Compound, Space group, System, Theory, DOS within ~0.2 eV of EF [states/eV per atom]
RuRh4, I4/m, "(001) surface, 7.5 Å film", DFT (PBEsol), 1.707
(100)-oriented tetragonal Ga3NiLa surface, "I-4m2, tetragonal", film 4.2 angstroms in thickness, r2SCAN meta-GGA, 0.586
(10-10)-oriented hexagonal CuZr6Te2 surface, "P-62m, hexagonal", film 19.7 angstroms in thickness, optPBE-vdW, 1.008
(100)-oriented tetragonal BiZrY surface, "P4/nmm, tetragonal", film 6.5 angstroms in thickness, N12, 1.234